DFT results

rhombohedral K2LiAs (R3m, no. 160) | DFT (r2SCAN) (remark: doubtful: two programs disagree under PBEsol) | unit cell dimension c: 17.03 Å
Hg2Mg3ZnS4Se2 (Pm) | DFT-PBEsol | computed Eg: 0.49 eV
trigonal ZrSnPtS6 (P3m1, no. 156), +1.5% shear strain between [11-20] and [1-100] | r²SCAN+D3(BJ) | strain-induced change in total energy: 0.914 meV/atom | shear component of the stress tensor: 0.913 GPa
hexagonal LaAg2Al3 (P6/mmm, no. 191) | MS-PBEl | computed Eg: 0.00 eV
NaMnO2 (P2/c) | DFT-PBEsol | magnetic moment per atom: 0.00 μB/atom
trigonal Cd2HgZn3S6 (P3m1, no. 156) | hybrid DFT (HSE06) | computed Eg: 1.86 eV
Al4Sb3As (R-3m), at 3 GPa | hybrid DFT (HSE06) | computed Eg: 0.00 eV
trigonal MgThBr6 (P-31m, no. 162) | r²SCAN+rVV10 | electron effective mass m*: 4.91 m_e
cubic K2SnTaO6 (Fm-3m, no. 225) | DFT (r2SCAN) | density ρ: 5.971 g/cc | average nearest-neighbor distance: 2.164 Å | a-axis length: 8.078 Å | avg. NN distance at the Sn site (6 neighbors): 2.058 Å
orthorhombic ZrRhNiCu (Pmmm, no. 47) | HSEsol | B0: 198 GPa
YInSe2 (R-3m) | SOGGA | atomic volume: 26.7 Å³/atom
tetragonal MgHf2Sn (P4/mmm, no. 123) | DFT-PBEsol | lowest zone-centre optic mode frequency (negative when imaginary): 122.7 cm-1 | ab-plane electron-phonon resistivity at 300 K: 20.23 μΩ cm | c-axis resistivity due to electron-phonon scattering at 300 K: 46.15 μΩ cm | λ: 0.528 | electron mean free path (EMFP) at 300 K: 5.069 nm
rhombohedral La2PtSe (R-3m, no. 166) | hybrid DFT (HSE06) | heat of formation: -1.69 eV/atom
trigonal MgZn2P2 (P-3m1, no. 164) | DFT (r2SCAN) (remark: without LO-TO splitting) | highest Γ-point phonon frequency: 302 cm-1
orthorhombic Mg3ZnS2Te2 (Pmm2, no. 25) | GW (G₀W₀@r²SCAN) | computed Eg: 3.29 eV
orthorhombic Zr2Nb2AlGa (Cmcm, no. 63) | WC | N(E) within ~0.4 eV of EF: 0.816 states/eV per atom
tetragonal AlBAs2 (P-4m2, no. 115), -0.75% biaxial strain in the (001) plane | optB88-vdW | atomic volume: 18.4 Å³/atom
orthorhombic Ag2In (Pmmn, no. 59) | DFT (LDA) | atomic volume: 18.0 Å³/atom
Au3PSSe3 (Cm) | DFT-PBEsol (remark: without LO-TO splitting) | highest Γ-point phonon frequency: 416 cm-1
AgNiIn3 (P3m1) | DFT (LDA) | atomic volume: 18.7 Å³/atom
orthorhombic Mg2CdZnTe4 (Pmm2, no. 25), +1.12% shear strain between [010] and [100] | PET-OMAD-S (machine-learned potential) | strain-induced change in total energy: 0.100 meV/atom | shear component of the stress tensor: 0.091 GPa
monoclinic FeAuBi3 (P21/m, no. 11) | PET-OMat-S (machine-learned potential) | Hill shear modulus: 14.90 GPa | VRH-averaged elastic modulus E: 40.44 GPa | ν (Hill average): 0.356 | polycrystalline longitudinal sound velocity: 2.424 km/s | polycrystalline shear wave velocity: 1.145 km/s | Debye temperature derived from elastic moduli: 130.0 K
tetragonal Rb2CsNbO4 (I-42m, no. 121) | hybrid DFT (HSE06) | lowest zone-centre optic mode frequency (negative when imaginary): 48.69 cm-1
orthorhombic Ca2Cu2AsSb (Amm2, no. 38) | hybrid DFT (HSE06) (remark: doubtful) | computed Eg: 0.39 eV